NaGaHfBr6 (No. 163) was studied in r2SCAN+rVV10, where its magnitude of CQ(Ga) equals 0.699 MHz, its highest NQR transition frequency for Ga equals 0.349 MHz, its EFG Vzz (Hf) equals -0.40 ×10²¹ V/m², its hafnium electric field gradient (EFG) asymmetry parameter equals 0.00, its magnitude of CQ(Hf) equals 32.6 MHz and its highest NQR transition frequency for Hf equals 6.99 MHz. Within DFT-r2SCAN, Cu3AsO4 (No. 215) is found to have a density of electronic states at εF of 0.27 per eV per atom. La2PdGa3Ge4 (No. 115) was studied in DFT-r2SCAN, where its V/N equals 20.6 Å³ per atom. Within r2SCAN+rVV10, Ba8PN3I4 (No. 166) is found to have an EFG Vzz (P) of 1.93 ×10²¹ V/m², a phosphorus electric field gradient (EFG) asymmetry parameter of 0.00, an EFG Vzz (N) of 0.79 ×10²¹ V/m², a nitrogen electric field gradient (EFG) asymmetry parameter of 0.64, a magnitude of CQ(N) of 0.388 MHz and a highest NQR transition frequency for N of 0.354 MHz. Within r2SCAN shifted to the HSE06 gap, GeS2 (I-42d) is found to have a long-wavelength refractive index of 2.34, a high-frequency dielectric constant of 5.49, an index of refraction at 589 nm of 2.46, a Δn (long-wavelength limit) of 0.082, a birefringence value (Δn) at λ = 589 nm of 0.081 and a reciprocal dispersive power of 16. When GeS2 (amorphous) is measured, the refractive index is 2.2 (at 589 nm). Within DFT-r2SCAN, ferroelectric orthorhombic HfO2 is found to have an electron effective mass m* of 2.20 m0. Within DFT-r2SCAN, TaRhIrPt (No. 47) is found to have a bulk modulus B of 309 GPa. Within r2SCAN+U, Mg3Fe2O5 (No. 2) is found to have a single-crystal elastic constant C45 of -4.2 GPa, a single-crystal elastic constant C46 of 2.2 GPa and a single-crystal elastic constant C56 of -8.3 GPa. Within DFT-r2SCAN, MgCuAg (P4/nmm) is found to have a ħω_p (intraband, unscreened) of 7.92 eV, an unscreened plasma energy (minimum over polarisation directions) of 7.77 eV, a lowest-energy plasmon of 9.55 eV, a plasmonic figure of merit −ε′/ε″ at 633 nm of 3.4, a solar absorptance of an opaque sample of 17 % and a visible light transmittance of a 10 nm film of 46 %. Within r2SCAN+rVV10, GaBr2 (No. 52) is found to have a c-axis hole mass mh,c of 1.6 m0, an a-axis hole effective mass of 3.4 m0 and a hole effective mass along the b axis of 7.1 m0. Ba3Y2O6 (Pbam) was studied in DFT-r2SCAN, where its energy above the convex hull equals 94 meV atom⁻¹, its E_coh equals 6.05 eV atom⁻¹ and its ρ equals 5.78 g/cc. Within DFT-r2SCAN, MgNiIrIn (F-43m) is found to have a 400–700 nm absorption cross section per volume of a sphere in water in the small-particle limit of 23 μm²/μm³ and a 700–1350 nm absorption cross section per volume of a sphere in water in the small-particle limit of 5.5 μm²/μm³.